r2SCAN+rVV10 gives the reaction O-[C8H11O2Si]* + HfCp(NMe2)3 → O-Hf(C5H5)(NMe2)2* + [C8H11O2Si]NMe2* (HfCp(NMe2)3 = (cyclopentadienyl)tris(dimethylamido)hafnium) at a full inhibitor layer of trimethoxy(phenyl)silane (bound by SiPh(OMe)3 + H* → SiC8H11O2* + CH4O; 2.5 per nm²), less one molecule per cell, on OH-terminated amorphous HfO2 (6.7 OH nm⁻²) (in-plane cell area 1.19 nm²) (remark: an unconfirmed saddle; one patch of a glass that a learned potential made; other bonds change too; the reference layer relaxed to a lower form) a reacting Si···N separation at the transition state of 1.80 Å, a reacting Hf···O separation at the transition state of 2.07 Å, a reacting Si···O separation at the transition state of 2.52 Å and a reacting Hf···N separation at the transition state of 2.51 Å. transition-state theory on rev-vdW-DF2//r2SCAN+rVV10 gives the reaction HfCp(NMe2)3 → Hf(C5H5)(NMe2)2* + NMe2* (HfCp(NMe2)3 = (cyclopentadienyl)tris(dimethylamido)hafnium) at a full inhibitor layer of 1-octanethiol (bound by OctSH → C8H17S* + ½ H2; 5.7 per nm²) on bare Ru(0001) (1.57 nm² cell, gas at 10 Pa) (remark: not checked against measurements; a structure isn't fully relaxed; a surface atom is drawn up, over an unknown barrier; from a constrained structure, not a true saddle; the final products' energy is unknown; the inhibitors move aside, over an unknown barrier; with estimated vibrations) a log10(net TOF / s⁻¹) at 150 °C, without competing reactions of -97.9, a log10(net TOF / s⁻¹) at 250 °C, without competing reactions of -80.5 and a log10(net TOF / s⁻¹) at 350 °C, without competing reactions of -68.7. r2SCAN+rVV10 predicts that RuO4 adsorbed on a full inhibitor layer of 1-hexyne (bound by BuCCH → C6H9* + ½ H2; 5.6 per nm²), less one molecule per cell, on TiN (100), bare (in-plane cell area 1.78 nm²) (remark: not checked against measurements; its electronic state is in doubt; the adsorbed precursor is ionized, so this holds only at about one per cell) has a ΔE_ads for the molecularly adsorbed state (negative = stable) of -1.03 eV. transition-state theory on rev-vdW-DF2//r2SCAN+rVV10 predicts that the reaction Ru(acac)2(CO)2 → C12H13O6Ru* + H* (by C-H scission; Ru(acac)2(CO)2 = bis(acetylacetonato)dicarbonylruthenium) on clean Cu(111) (1.48 nm² slab cell, gas phase at 10 Pa) (remark: this method missed its lab check on sticking probabilities; assumes that the H is carried off; the adsorbed molecule has a nearly broken bond; with estimated vibrations) has a log10(net TOF / s⁻¹) at 150 °C, without competing reactions of -7.0, a log10(net TOF / s⁻¹) at 250 °C, without competing reactions of -6.0, a log10(net TOF / s⁻¹) at 350 °C, without competing reactions of -5.4 and a log10(net TOF / s⁻¹) at 450 °C, without competing reactions of -4.9. rev-vdW-DF2//r2SCAN+rVV10 gives the reaction Hf(NMe2)4 → Hf(NMe2)3* + NMe2* (Hf(NMe2)4 = tetrakis(dimethylamido)hafnium) at a full inhibitor layer of acetone (bound by acetone → C3H5O* + ½ H2; 4.7 per nm²), less one molecule per cell, on clean W(110) (in-plane cell area 1.48 nm²) (remark: not checked against measurements; from a constrained structure, not a true saddle) a transition-state energy relative to the separated reactants of 0.34 eV, an activation barrier from the adsorbed state of 1.12 eV and an inhibitor-induced shift in transition-state energy (inhibited minus uninhibited surface, each at its best site) of 3.34 eV. transition-state theory on HSE06-D3(BJ)//r2SCAN+rVV10 predicts that the reaction [C7H17NO2Si]H* + Ru(EtCp)2 → [C7H17NO2Si]Ru(EtCp)* + EtCpH (Ru(EtCp)2 = bis(ethylcyclopentadienyl)ruthenium) at a full inhibitor layer of (3-aminopropyl)triethoxysilane (bound by APTES + H* → SiC7H18NO2* + C2H6O; 0.7 per nm²) on SiOCH, modeled as methylated amorphous SiO2 with 2.8 Si-CH3 and 1.4 OH per nm² (1.45 nm² slab cell, gas phase at 10 Pa) (remark: not checked against measurements; an unconfirmed saddle; one patch of a glass that a learned potential made; the slab may have a lower form; with estimated vibrations) has an Arrhenius activation energy at 250 °C, relative to the adsorbed state of 2.41 eV, a log10 of the rate constant from the adsorbed state in s⁻¹ at 250 °C of -10.0 and a log10 of the reaction probability at 250 °C of -21.7. rev-vdW-DF2//r2SCAN+rVV10 predicts that the reaction MoF5* + H2 → MoHF4* + HF on amorphous WO3 with 4.1 OH per nm² (a model of tungsten's native oxide), carrying the product of MoF6 → MoF5* + F* (in-plane cell area 1.46 nm²) (remark: not checked against measurements; a higher saddle may lie on the way; an unconfirmed saddle; one patch of a glass that a learned potential made; the precursor's own reaction is doubtful) has an activation barrier from the adsorbed state of 1.64 eV and a transition-state energy relative to the separated reactants of 1.54 eV.